Computed values

* RhPt5 in P4/mmm, (110) surface, 5.8 Å film: r²SCAN+SOC calculated band gap 0.00 eV
* AlAsO4 in Cmmm, no. 65: HSE calculated band gap 3.56 eV
* (100)-oriented ordered Ga0.4Al0.6As0.6Sb0.4 surface in Imm2, no. 44, film thickness 4.1 Å: MS-B86bl calculated band gap 1.22 eV
* (010)-oriented Y6Bi3TeSe2 surface in C2/m, no. 12, film thickness 6.4 Å: GGA-PBEsol calculated band gap 0.00 eV
* Mo4AlGeC2 in Amm2: HSE calculated band gap 0.00 eV
* Sc2S3 in R-3c, no. 167: HISS calculated band gap 3.10 eV; vs measured: Sc2S3 (Fddd): band gap = 2.8 eV
* BaSrPd2P2 in P-3m1: HISS calculated band gap 0.00 eV
* CaBe2Ge2-type TbIr2Si2: HSE calculated band gap 0.00 eV
* (100)-oriented ZrSnO4 surface in I-4m2, no. 119, film thickness 5.9 Å: GGA-PBEsol calculated band gap 2.45 eV
* (001)-oriented LaSeO3F surface in P2_1/m, no. 11, film thickness 20.1 Å: r²SCAN+D3(BJ)-ATM calculated band gap 4.28 eV
* CrAu8 in I4/mmm, no. 139: r²SCAN calculated band gap 0.00 eV
* NbRh5, (100) film, about 8 Å thick, with Hf for the outermost Nb: HSE calculated band gap 0.00 eV
* Li2Hf3ZrN6 in Cm: evGW0@r²SCAN calculated band gap 2.78 eV
* PtNiCu3 in Imm2, (110) surface, 8.4 Å film: HSE calculated band gap 0.00 eV
* Pt3Al in P4/mbm: r²SCAN calculated band gap 0.00 eV
* (11-20)-oriented BaIrNiCu surface in R3m, no. 160, film thickness 8.4 Å: HSE calculated band gap 0.00 eV